formula & symmetry & theory & magnetic moment per atom [μB per atom] \\
\hline
Mg$_2$(CH$_2$O$_2$N)(BO$_3$) & C2 & r2SCAN+rVV10 & 0.0 \\